Simulation summary

Sr3Fe3Nb0.2Sb0.8Si2O14 (space group P321), substitutionally disordered alloy | r²SCAN+U | ΔE_mix -0.1 meV per atom | interaction parameter Ω -0.016 eV per shared site | net spin magnetization 0.22 μB/atom | volumetric mass density 4.43 g/cm^3 | deviation from Vegard's law, (V − V_Vegard)/V_Vegard 0.0 %
6H-SiC, nitrogen replacing carbon, site 2a at 0 0 0.37 | HSE06 hybrid DFT (remark: further charges may be stable) | (+/0) donor level above the valence band 2.83 eV | donor ionization energy (+/0) 0.08 eV [measured: SiC (6H, P63mc): defect level below the conduction band 0.1424 eV (for N, donor, k2 site), defect level below the conduction band 85 meV (for N, donor, shallowest level)]
Ti3.75Hf1.25Si4 (space group P41212), substitutionally disordered alloy | r2SCAN meta-GGA | ΔEf -0.81 eV/atom
BeZnSn2As4 (space group I-4), chromium replacing tin, site 2d at 0 0.5 0.75 | r²SCAN with HSE06 band edges | unpaired electron count at charge 0 2 | unpaired electron count at charge -1 3 | unpaired electron count at charge -2 4
alpha-rhombohedral B (10-14), terminated by B over B, from the bulk band edges | r2SCAN meta-GGA | electron affinity χ 3.74 eV
BaLa2PtO5 (space group P4/mbm), vacant platinum site | r²SCAN with HSE06 band edges (remark: further charges may be stable) | spectral width of the emission at T = 300 K (e⁻ capture, initial q = -1) 0.50 eV
baddeleyite-type HfO2, vacant oxygen site adjacent to tungsten replacing hafnium | PBE0 (remark: some electrons of W_Hf–v_O(-3) may be the host's own) | (2-/3-) triple acceptor level above the valence band 5.38 eV
FeNb2S4 (space group P-3m1) | r²SCAN+rVV10 | volume per atom 16.8 Å3/atom
SrPdGe2Si (100) (space group I4mm), terminated by SrPdGe2Si over SrPdGe2Si | r2SCAN meta-GGA | Sr surface-atom displacement along the outward normal, referenced to the slab center -0.05 Å | Pd surface-atom displacement along the outward normal, referenced to the slab center -0.18 Å | Si surface-atom displacement along the outward normal, referenced to the slab center -0.11 Å
InGeTe2 (0001) (space group R-3m), terminated by half a plane of Ge over Te | r²SCAN+rVV10 | Ge surface-atom displacement along the outward normal, referenced to the slab center -0.21 Å
C20H44Li2N4 (001) (space group P-1), terminated by H over H (out of CH2), CH (out of CH2), H (out of CH2), CH, CH (out of CH2) and 2 H, from the bulk band edges | r²SCAN+rVV10 | valence band maximum below the vacuum level 3.88 eV
Zr2Co2In (space group P4/mbm), Sn as a dilute alloying solute | r2SCAN meta-GGA (remark: it replaces In) | enthalpy of dissolution per solute atom at saturation 0.02 eV | solute-induced volume change -0.5 Å³ per solute atom